DFT results

1. MgTaIr2 (space group I4/mmm, no. 139): r2SCAN N(EF) including spin-orbit coupling 0.23 per eV per atom, E_coh with spin-orbit coupling 6.17 eV per atom
2. AuAsTe (space group P-1, no. 2): r2SCAN+rVV10 N(EF) including spin-orbit coupling 0.34 per eV per atom
3. MnRhBi3 (space group Cmmm, no. 65): r2SCAN+rVV10 N(EF) including spin-orbit coupling 0.38 per eV per atom
4. Heusler MgPd2Sb: r2SCAN N(EF) including spin-orbit coupling 0.30 per eV per atom
5. Nb2CBi2 (space group R-3m, no. 166): r2SCAN+rVV10 N(EF) including spin-orbit coupling 0.46 per eV per atom
6. Ca5Bi3O12 (space group P-62m): r2SCAN N(EF) including spin-orbit coupling 0.13 per eV per atom
7. Ba3Fe2PtO9 (space group C2/m, no. 12): r2SCAN N(EF) including spin-orbit coupling 0.32 per eV per atom
8. BaIrP (space group P213, no. 198): r2SCAN N(EF) including spin-orbit coupling 0.28 per eV per atom
9. PdSiTe4 (space group C2/m, no. 12): r2SCAN+rVV10 N(EF) including spin-orbit coupling 0.18 per eV per atom
10. CaAuAl4Ge2 (space group R-3m, no. 166): r2SCAN N(EF) including spin-orbit coupling 0.15 per eV per atom
11. Ba6IrIn (space group C2/m): r2SCAN+rVV10 N(EF) including spin-orbit coupling 0.83 per eV per atom
12. AuSe2Br (space group Cm, no. 8): r2SCAN+rVV10 N(EF) including spin-orbit coupling 0.03 per eV per atom